{"compound": "BiSnInAu3", "space_group": "R3", "method": "LDA", "DOS near E_F (about ±0.2 eV) [states/eV per atom]": 0.415}
{"compound": "La3CoO", "space_group": "Pm-3m", "method": "HSE06", "DOS near E_F (about ±0.2 eV) [states/eV per atom]": 0.673, "spin polarization around the Fermi energy [%]": -10.83, "largest single-site spin moment (m_max) [μ_B]": 2.069}
{"compound": "GaRhLi2", "space_group": "F-43m", "system": "-1.2% biaxial strain in the (001) plane", "method": "LDA", "DOS near E_F (about ±0.2 eV) [states/eV per atom]": 0.329, "average Fermi velocity [10⁵ m/s]": 7.678}
{"compound": "YCrPd6", "space_group": "P4/mmm", "method": "LDA", "remark": "not the ground state", "DOS near E_F (about ±0.2 eV) [states/eV per atom]": 1.021, "spin polarization around the Fermi energy [%]": 47.82, "G_H [GPa]": 68.72, "aggregate Young's modulus Y (VRH) [GPa]": 183.0, "elastic stiffness coefficient c11 [GPa]": 233.8, "elastic stiffness coefficient c12 [GPa]": 157.3}
{"compound": "MnN2Se2", "space_group": "P-3m1", "method": "PBEsol+SOC", "DOS near E_F (about ±0.2 eV) [states/eV per atom]": 0.223, "largest single-site spin moment (m_max) [μ_B]": 2.961, "largest magnitude of the atomic orbital moment μ_L [μ_B]": 0.032}
{"compound": "U2Zr", "space_group": "P6/mmm", "method": "r2SCAN", "DOS near E_F (about ±0.2 eV) [states/eV per atom]": 1.788, "average Fermi velocity [10⁵ m/s]": 2.177}
{"compound": "1T-HfTe2", "space_group": "P-3m1", "method": "LDA", "DOS near E_F (about ±0.2 eV) [states/eV per atom]": 0.319, "average Fermi velocity [10⁵ m/s]": 5.570}
{"compound": "NbHf3N", "space_group": "Pm-3m", "method": "TM", "DOS near E_F (about ±0.2 eV) [states/eV per atom]": 0.542}